Computed values

Compound & Symmetry & Method & Heat of formation [eV atom⁻¹] \\
\hline
RhYLi2O4 & P2/m, no. 10 & SevenNet-l3i5 (machine-learned potential) & -1.99 \\
HfLaC & Pmmn, no. 59 & PET-OMat-S (machine-learned potential) & -0.45 \\